Computed values

Au₂MgTa (#47) | PBEsol | density of states within about 0.2 eV of the Fermi level: 0.565 states/eV per atom | mean Fermi velocity: 6.644 10⁵ m/s | shear modulus (Hill average): 51.67 GPa | Young's modulus (Hill average): 137.7 GPa | Drude plasma energy (mean over directions): 6.812 eV | resistivity times mean free path, ρλ (mean over directions): 8.066 10⁻¹⁶ Ω m²
Cs₃Rb₅Te₄ (#6) | SCAN+rVV10 | mean electron mass: 0.28 electron masses
Lu3GaSiGe3O14 (C2/m) | HSE06 (remark: doubtful: it includes the strain energy of another functional's geometry) | energy of mixing from Lu4SiGe3O14 and Ga4SiGe3O14 in the R-3m structure: -13.97 meV/atom
AlPt₆Zr (#123) | rSCAN (remark: doubtful: it includes the strain energy of another functional's geometry) | energy of formation: -0.91 eV per atom
β-MoGe2 (I4/mmm) | SCAN | density of states within about 0.2 eV of the Fermi level: 0.117 states/eV per atom
GeI₂SeSr₄ (#10) | PBE0 | calculated smallest direct gap: 1.324 eV
GeS₅Sr₄ (#79), at 1 GPa | PET-OMat-S (machine-learned potential) | volume: 26.4 Å³ per atom
Cd2Be2SeTe3 (P3m1) | PBEsol | volume: 26.4 Å³ per atom
B₂GaP₂Sb (#156) | r2SCAN | mean electron mass: 0.33 electron masses
Si₂TaTi (#38), on the lattice of ZrTiSi2 | r2SCAN | electron-phonon coupling constant λ: 0.663 | electrons' mean free path at 300 K: 3.597 nm
Al₃GaIn₂Sb₆ (#115) | r2SCAN | volume: 31.2 Å³ per atom
BrCaI₅In₂Pb (#1) | PBEsol | static permittivity: 14.1
Ca₂SSe (#123), +0.75% biaxial strain in the (001) plane | r2SCAN0 | calculated smallest direct gap: 4.223 eV
hexagonal titanium diboride, -2.25% uniaxial strain along [11-20], other dimensions held | HSE06 (remark: without LO-TO splitting) | top optical phonon: 990 cm⁻¹
Al₄STe₃ (#8) | r2SCAN+D3(BJ) | hole mass (harmonic mean over directions): 0.488 m_e | highest zone-centre vibration of the computed cell: 453.4 cm⁻¹ | energy of mixing from AlTe and AlS in the P-3m1 structure: 42.84 meV/atom
CuGaScTi (#99) | LDA | volume: 15.4 Å³ per atom